Computed values

r²SCAN predicts that the (411) surface of WMo7 in Im-3m has a surface energy of 3.47 J/m2.
r²SCAN predicts that La₂Pd₃Au₄ in Cmcm has an energy of formation of -0.78 eV/atom.